DFT results

Task: estimate the HSE06 result for La₂SnO₅ (Pbam).
Answer: ΔH_f -2.82 eV atom⁻¹

Task: estimate the BEEF-vdW result for Ta₅Pt (C2/m) (remark: doubtful: it includes the strain energy of another functional's geometry).
Answer: ΔH_f -0.24 eV atom⁻¹